{"formula": "tetragonal Os2PrSi2", "sg": "I4/mmm", "xc": "r2SCAN", "remark": "4f moments left out", "net magnetic moment μ [μB per atom]": 0.00}
{"formula": "triclinic MnO3Tl", "sg": "P-1", "xc": "r2SCAN+U", "net magnetic moment μ [μB per atom]": 0.80}
{"formula": "monoclinic Mg6Sb2SiTe", "sg": "P21", "xc": "PBE", "net magnetic moment μ [μB per atom]": 0.00}
{"formula": "tetragonal Ag2BaNaTe4", "sg": "I4mm", "xc": "r2SCAN+rVV10", "net magnetic moment μ [μB per atom]": 0.00}
{"formula": "AlB2-type tantalum diboride", "sg": "P6/mmm", "xc": "r2SCAN", "net magnetic moment μ [μB per atom]": 0.00}
{"formula": "Co21B6Sb2", "sg": "Fm-3m", "xc": "r2SCAN", "remark": "the magnetic order is undecided", "net magnetic moment μ [μB per atom]": 0.86}
{"formula": "Y2Cr2C3", "sg": "C2/m", "xc": "r2SCAN", "net magnetic moment μ [μB per atom]": 0.00}
{"formula": "rhombohedral AlBe2CN", "sg": "R3m", "xc": "r2SCAN+rVV10", "net magnetic moment μ [μB per atom]": 0.00}
{"formula": "trigonal CrNaS6Sn2", "sg": "P-31m", "xc": "r2SCAN+rVV10", "net magnetic moment μ [μB per atom]": 0.00}
{"formula": "rhombohedral PbSb2Te5Tl2", "sg": "R3m", "xc": "r2SCAN+rVV10", "net magnetic moment μ [μB per atom]": 0.00}
{"formula": "orthorhombic GaHg2Se4Tl", "sg": "I222", "xc": "r2SCAN", "net magnetic moment μ [μB per atom]": 0.00}
{"formula": "MgZrGe", "sg": "P4/nmm", "xc": "r2SCAN", "net magnetic moment μ [μB per atom]": 0.00}
{"formula": "rhombohedral C5VW4", "sg": "R-3m", "xc": "r2SCAN", "net magnetic moment μ [μB per atom]": 0.00}
{"formula": "Li5Mn4O10", "sg": "C2", "xc": "r2SCAN+U", "remark": "the magnetic order is undecided", "net magnetic moment μ [μB per atom]": 0.05}
{"formula": "hexagonal IrScSn", "sg": "P-62m", "xc": "r2SCAN", "net magnetic moment μ [μB per atom]": 0.00}
{"formula": "tetragonal Fe7NPd", "sg": "I-4m2", "xc": "r2SCAN", "net magnetic moment μ [μB per atom]": 2.23}